Calculated properties

La4Co3Al16 (P4/mmm)
functional: DFT (r2SCAN)
bulk modulus K: 86 GPa

Tl2FeCl2F2 (C2/m, No. 12)
functional: hybrid DFT (HSE06)
calculated energy band gap: 3.38 eV

MgSc3Zr2N6 (C2/m)
functional: DFT (r2SCAN)
remark: metallic, and in good metals electrons carry most of the heat
B/G ratio: 1.33
compressional wave velocity: 9.25 km s⁻¹
v_t: 5.68 km s⁻¹
v_m: 6.26 km s⁻¹
θ_D: 827 K
minimum phonon thermal conductivity: 2.3 W/(m·K)

RbLiPaTe4 (P21/m)
functional: r2SCAN+rVV10
DOS at the Fermi level (SOC included): 0.24 per eV per atom

Sr2NiRhIn4 (Amm2)
functional: DFT (r2SCAN)
ρλ along the worst axis: 24.1 ×10⁻¹⁶ Ω m²

La8ZnAl2 (Immm)
functional: DFT (r2SCAN)
ΔH_f: -0.17 eV per atom

Sc3Ni4Si4 (Immm)
functional: DFT (r2SCAN)
average Bader volume per Sc atom: 10.3 Å3
average Bader volume per Ni atom: 13.9 Å3
average Bader volume per Si atom: 17.1 Å3

CuCoCl3 (C2/m, No. 12)
functional: r2SCAN+U+rVV10
conduction-band effective mass: 11.00 m₀